Pca2₁ Hf0.5Zr0.5O2 with 6.25% Si on the cation sites, epitaxially strained to the (001) plane of the polar phase at -2% biaxial strain, in its own lowest-energy orientation, single Hf15Zr15Si2O64 SQS by r²SCAN (remark: not checked against measurements) => theoretical VBM–CBM gap (counting any defect levels) 4.54 eV
Y-doped layered hexagonal GaN (25% of cation sites, layers held flat), unstressed, disorder represented by a single Ga36Y12N48 quasirandom cell by r²SCAN (remark: the same calculation in HSE06 missed its lab check) => theoretical VBM–CBM gap (counting any defect levels) 1.50 eV
anatase TiO2 with 2 Sc for Ti and 1 Mo for Ti in 16 formula units, lowest arrangement found, stress-free, space group P-4m2 by HSE06 on r2SCAN+rVV10 geometries (remark: not checked against measurements) => theoretical VBM–CBM gap 3.63 eV
tetragonal (P42/nmc) ZrO2 with N on 3.12% of the anion sites and H on 3.12% of the anion sites, stress-free, Zr32O60N2H2 cell by HSE (remark: not checked against measurements) => theoretical VBM–CBM gap (counting any defect levels) 4.78 eV
brookite TiO2:Si (2 Si_Ti in 8 f.u.), one quasi-random cell, stress-free, space group Pc by HSE06 on r2SCAN+rVV10 geometries (remark: not checked against measurements; the brookite cell's phonons weren't tested) => theoretical VBM–CBM gap 3.89 eV
macedonite (lead titanium oxide) by HSE06 on r2SCAN+rVV10 geometries (remark: functionals give different forms of the perovskite cell) => theoretical VBM–CBM gap 2.97 eV
Gd-doped tetragonal (P42/nmc) Hf0.5Zr0.5O2 with Gd on 6.25% of cation sites and compensating vacancies on 1.56% of O sites, epitaxially strained to the (111) plane of the polar phase at +2% biaxial strain, in its own lowest-energy orientation, single Hf15Zr15Gd2O63 SQS by r2SCAN+rVV10 (remark: not checked against measurements; the tetragonal cell is distorted, and is tetragonal only on average; 4f levels left out) => theoretical VBM–CBM gap (counting any defect levels) 4.41 eV
polar o-Hf0.5Zr0.5O2 with 3.12% of the cations replaced by Mg and 1.56% of the O sites left vacant as compensation, epitaxially strained to the (111) plane of the polar phase at -1% biaxial strain, in its own lowest-energy orientation, single Zr16Hf15MgO63 SQS by r2SCAN+rVV10 (remark: not checked against measurements) => theoretical VBM–CBM gap (counting any defect levels) 4.11 eV
1L-SnS2 on polar 1L-Ga2S3 (α-In2Se3 type), 1×1 on 1×1 supercell, polar layer strained to match, polarization pointing away from SnS2, which sits on the sixfold-coordinated side by r2SCAN+rVV10 (remark: not checked against measurements) => theoretical VBM–CBM gap 1.96 eV
wurtzite AlN with Ca on 8.33% of the cation sites and Ti on 8.33% of the cation sites, stress-free, one quasi-random Al40Ca4Ti4N48 cell, lowest unconstrained path found for polarization reversal in 48 formula units by HSE06 on r2SCAN+rVV10 geometries => theoretical VBM–CBM gap (at the transition state) 3.03 eV
bilayer of WSSe (Se-W-S from the bottom) on MoSSe (S-Mo-Se from the bottom) in AbA BcB stacking, stacking notation starts at the bottom, capitals mark anions, common in-plane lattice imposed on the layers by r2SCAN+rVV10 (remark: not checked against measurements) => theoretical VBM–CBM gap 1.36 eV
Ca/Nb co-substituted wurtzite GaN with cation-site fractions of 4.17% Ca and 2.08% Nb, unstressed, disorder represented by a single Ga45Ca2NbN48 quasirandom cell by HSE06 on r2SCAN+rVV10 geometries (remark: this method missed its lab check) => theoretical VBM–CBM gap (counting any defect levels) 3.11 eV